Calculated properties

Compound & Symmetry & Theory & Remark & Elastic Debye temperature [K] \\
\hline
SrPbTi$_{2}$O$_{6}$ & Fm$\bar{3}$m & SevenNet-0+D3(BJ) (machine-learned potential) & - & 547.0 \\
HfZrTiSiO8 & I-4m2 & MACE-MPA-0 (machine-learned potential) & - & 522.5 \\
GdCo$_{3}$Ni$_{2}$ & P6/mmm & PET-OMat-S (machine-learned potential) & - & 352.3 \\
ordered Mg$_{3}$Ga$_{0.5}$Al$_{1.5}$O$_{6}$ & Cm & MACE-MPA-0 (machine-learned potential) & - & 549.0 \\
HfPdBi & I4mm & DFT-PBE & - & 170.0 \\
ordered Cd$_{0.6}$Hg$_{0.2}$Mg$_{0.2}$Se & Cm & PET-OMat-S (machine-learned potential) & - & 182.0 \\
Mg2Zn2SnGe3O12 & R3 & rigid-ion Morse (force field) & - & 568.9 \\
ordered Al$_{0.5}$Ga$_{0.5}$Sb & P$\bar{4}$m2 & DFT-r2SCAN & - & 283.2 \\
ZnSnO$_{3}$ & C2/m & DFT-PBEsol & - & 321.6 \\
SnGe$_{2}$SeTe$_{2}$ & P3m1 & DFT-PBEsol & - & 244.9 \\
Mg$_{5}$CdTe$_{5}$Se & P31m & PET-OMat-S (machine-learned potential) & - & 187.8 \\
InSb$_{7}$ & Im$\bar{3}$m & PET-OMAD-S (machine-learned potential) & - & 156.6 \\
ordered CdSe$_{0.5}$S$_{0.5}$ & P$\bar{4}$m2 & DFT-PBE & - & 191.1 \\
InAlS$_{3}$ & R3c & DFT-PBEsol & - & 383.7 \\
Hf$_{4}$CN & Cmmm & DFT-PBE & - & 370.7 \\
In2Ga2As3Sb & Cm & PET-OMAD-S (machine-learned potential) & - & 240.6 \\
In3GaSb3P & R3m & DFT-PBEsol & doubtful & 221.8 \\
Cd4TeS3 & Pm-3m & PET-OMat-S (machine-learned potential) & - & 256.7 \\
ordered Sc$_{0.25}$In$_{0.75}$N & Pm$\bar{3}$m & DFT-r2SCAN & - & 559.7 \\
GaSc$_{2}$SbSeTe$_{5}$ & Pm & SevenNet-0 (machine-learned potential) & - & 113.5 \\
Pt4Ag4MgPb3 & Pmm2 & EAM (force field) & doubtful: it relaxed to a cell whose proportions differ from the given one's by over 8% & 169.4 \\
ordered PbTe$_{0.5}$S$_{0.5}$ & P4/mmm & rev-vdW-DF2 & - & 193.8 \\
BaSrZnTeO$_{6}$ & F$\bar{4}$3m & MACE-MPA-0 (machine-learned potential) & - & 397.2 \\
MgSn$_{3}$Se$_{4}$ & Pm$\bar{3}$m & MACE-MPA-0 (machine-learned potential) & - & 212.3 \\
HfGeO$_{4}$ & C2/m & MACE-MPA-0 (machine-learned potential) & - & 295.3 \\
ordered Zn$_{0.5}$Cd$_{0.5}$O & P$\bar{4}$m2 & DFT-PBE & - & 288.6 \\
NaCoF$_{4}$ & Cmmm & DFT-PBEsol & doubtful & 358.6 \\
ordered In$_{0.625}$Al$_{0.375}$Te & C2 & PET-OMat-S (machine-learned potential) & - & 158.1 \\
FeCoPd$_{4}$ & Cm & SevenNet-0 (machine-learned potential) & - & 254.8 \\
ordered LiGaSi$_{0.5}$Ge$_{0.5}$ & P$\bar{4}$m2 & DFT-r2SCAN & - & 437.7 \\
BaSrTiSnO$_{6}$ & I$\bar{4}$ & DFT-r2SCAN & - & 568.4 \\
In$_{2}$Sc$_{3}$AlN$_{6}$ & Cm & PET-OMat-S (machine-learned potential) & - & 649.3 \\